| compound | space group | case | theory | remark | result |
|---|---|---|---|---|---|
| gaseous AlCl2(NH3) | - | name: amminedichloroaluminium | binary-encounter-Bethe (BEB) theory on Hartree-Fock orbitals with an ωB97M-V threshold | not checked against measurements | electron-impact TICS at 50 eV 12.2 Å²; electron-impact TICS at 70 eV 12.5 Å²; electron-impact TICS at 100 eV 11.8 Å²; electron-impact TICS at 200 eV 9.02 Å²; electron-impact TICS at 500 eV 5.13 Å²; electron-impact TICS at 1000 eV 3.07 Å² |
| gaseous IrF | - | name: iridium monofluoride | PBE0-D3(BJ)//ωB97X-D3(BJ) | not checked against measurements; includes a large, rough spin-orbit shift | vertical ionization potential 9.39 eV; adiabatic ionization energy (AIE) 9.34 eV; VEA 1.58 eV; adiabatic electron affinity EA_ad 1.73 eV; anion vertical detachment energy 2.02 eV |
| orthorhombic dimolybdenum carbide | Pbcn | W_i diffusion, axes a < c < b | RPBE on r²SCAN geometries | not checked against measurements | energy cost of the true interstitial over the most stable form, where it replaces a host atom on its site 0.30 eV |
| orthorhombic LuCoGe2 | Cmcm | r2SCAN structure, axes a < c < b | HSE06 + Boltzmann transport with a constant relaxation time | the same calculation in r2SCAN missed its lab check on Hall coefficients for a constant mean free path; so anisotropic that a polycrystal's value can lie far from the mean | ordinary R_H (B ∥ a, B → 0, 295 K) 2.46 ×10⁻¹⁰ m³/C; 295 K ordinary Hall coeff. (low field, B along b, − for electrons, + for holes) 0.541 ×10⁻¹⁰ m³/C; ordinary part of the weak-field Hall coefficient at 295 K for H//c (R_H < 0 if electron-like) 0.887 ×10⁻¹⁰ m³/C; 295 K ordinary Hall coeff. (low field, avg. over directions, − for electrons, + for holes) 1.30 ×10⁻¹⁰ m³/C |
| β-Si3N4 | P63/m | vacancy of Si, charge -3, spin 1/2, about Cs symmetry, nucleus: N with 2 Si at 1.66 Å, 2.64 Å from the atom with the most spin | HSE06 | - | nitrogen-14 hyperfine interaction tensor eigenvalue closest to zero 34.4 MHz; ¹⁴N principal hyperfine coupling constant (middle by magnitude) 34.7 MHz; largest-magnitude principal value of the ¹⁴N hyperfine tensor 54.7 MHz; part of the ¹⁴N hyperfine constant a_iso due to core-electron spin polarization -6.01 MHz |
| the reaction TiCl3* → TiCl2* + Cl* on N/Ti-terminated TiN(100) | - | - | harmonic transition-state theory on RPBE//rev-vdW-DF2 | - | log10 k_f(200 °C) in s⁻¹ 2.7; log10 k_f(300 °C) in s⁻¹ 4.4; log10 k_f(400 °C) in s⁻¹ 5.6; log₁₀(k_−1/s⁻¹), reverse step, per site with θ = 1 for each reacting adsorbate, T = 300 °C 7.7 |
| Ru_5 on clean Ta-terminated θ-TaN(0001) | - | unreacted with the surface | r²SCAN+rVV10 | this method missed its lab check; a larger cell may hold a lower, longer shape; the slab's magnetism may be an artefact | energy of the heaped or upright form less the flat-lying form 3.21 eV |
| the aqueous cleavage of the Si-C bond of SiF3-CH(SiH3)2 (a cluster model of SiC or SiCO) by HF | - | 3 further explicit waters, etchant at 1 mol/L, an alternative to the lowest path found, associative path | r²SCAN-D4/SMD//B3LYP-D4 | this method missed its lab check | activation free energy at 25 °C (largest rise from the reactants or any earlier minimum) 138.1 kJ/mol |
| rhombohedral Lu3Pd4 | R-3 | r2SCAN structure | HSE06 + Boltzmann transport with a constant mean free path | not checked against measurements | orbital contribution to the transverse MR ratio (3-axis avg., B·λ = 100 T·nm) 2.4 %; orbital contribution to the transverse MR ratio (3-axis avg., B·λ = 1000 T·nm) 54 %; relative resistivity change from orbital motion in a longitudinal magnetic field, averaged over three axes at Bℓ = 100 T nm 1.2 %; relative resistivity change from orbital motion in a longitudinal magnetic field, averaged over three axes at Bℓ = 1000 T nm 25 % |
| the reaction CH3OH* → CH2OH* + H* on Ru(0001) precovered with 1.9 (EtCp) per nm² | - | 1.59 nm² cell | harmonic transition-state theory on optB88-vdW//rev-vdW-DF2 | the same calculation in rev-vdW-DF2 missed its lab check on clean surfaces' barriers | log10 k_f(200 °C) in s⁻¹ 3.9; log10 k_f(300 °C) in s⁻¹ 5.2; log10 k_f(400 °C) in s⁻¹ 6.1; log₁₀(k_−1/s⁻¹), reverse step, per site with θ = 1 for each reacting adsorbate, T = 300 °C 5.1 |
| clean Si(001)-(2×1) surface, ε_xx = ε_yy = −1.5% | - | reaction In (adatom) + Si (top layer) → In (top layer) + Si (adatom) (an adatom's exchange into the top layer), 2.29 nm² cell | r²SCAN+rVV10 | - | zero-point correction to the activation barrier -0.02 eV; zero-point vibrational contribution to the energy of reaction 0.00 eV |
| amorphous InGaZnO4 quenched at 270 K/ps | - | O atom (bonded to 2 Ga and 1 Zn; 2.70 Å from the defect) at an O vacancy holding one H (charge +1; as H on metal; the missing O was bonded to 1 In, 1 Ga and 2 Zn; nearest metals Ga at 1.9 Å, In at 2.2 Å, Zn at 2.3 Å, Zn at 2.5 Å and Zn at 3.6 Å) | HSE06 on r²SCAN geometries | such values missed their lab check; a learned potential made the glass; includes a lasting rearrangement of the glass | ¹⁷O NMR quadrupolar coupling parameter C_Q 5.04 MHz |
| cubic tantalum monocarbide | Fm-3m | nitrogen atoms randomly occupying carbon lattice sites, 5.8 per 100 lattice sites, or 12% of the C sites | PBEsol | - | calculated density 14.7 g/cc; volume change relative to the perfect crystal with the same number of lattice sites (uncertainty at least 0.5 percentage points) -0.4 % |
| otherwise H-covered 4H-SiC(11-20) | - | reaction Br* + H* → HBr(g) (recombinative desorption) at two bonded surface atoms (Si-Br and C-H), 1.07 nm² cell | transition-state theory on r²SCAN+rVV10 | this method missed its lab check on barriers; the products lie above the transition state; the saddle may be that of another motion | log k (base 10, s⁻¹), 1100 °C 1.6; log k (base 10, s⁻¹), 1350 °C 3.7; log k (base 10, s⁻¹), 1600 °C 5.2 |
| amorphous SiO2 bearing 4.1 silicon-bound CH3 groups per square nanometer | - | C atom (in C2H4; bonded to 2 H and C, and to Si of the surface) of reacted C2H4 (turned into C3H7 (with CH3 from the slab, on Si)), coverage 0.69 per nm² | HSE06 ΔSCF on r²SCAN+rVV10 geometries | not checked against measurements; one small patch, and a learned potential made the glass; other products may be lower | C 1s XPS chemical shift referenced to the C atom bonded to C and 2 H in the free C2H4 molecule -1.45 eV |
| amorphous In-Ga-Zn-O (In:Ga:Zn = 5:1:6) | - | In atom (bonded to 6 O at 2.10 to 2.55 Å), defect-free, quenched sample 1 | r2SCAN | such values missed their lab check, which had only other elements; a learned potential made the glass | C_Q(¹¹⁵In) -236 MHz; quadrupole asymmetry parameter η 0.57 |